First-principles data

With CCSD(T)//ωB97X-D3(BJ), we obtain for SnF(OH)2⁻ formation by electron attachment to gas-phase SnF2(OH)2 with loss of a neutral fluorine atom (remark: not checked against measurements) a thermochemical threshold energy at 0 K of 1.45 eV.